Simulation summary

1. β-brass (CuZn) (Pm-3m), (110) surface, 10.3 Å film: optB88-vdW vacuum work function 4.47 eV
2. Ti5TaAl2C4 (P3m1), Zn substituting for Al (next to 6 Al, 3 Ta and 3 Ti), 25% Zn: PW91 near-Fermi-level density of states (DOS, window half-width ≈ 0.4 eV) 0.349 states/eV per atom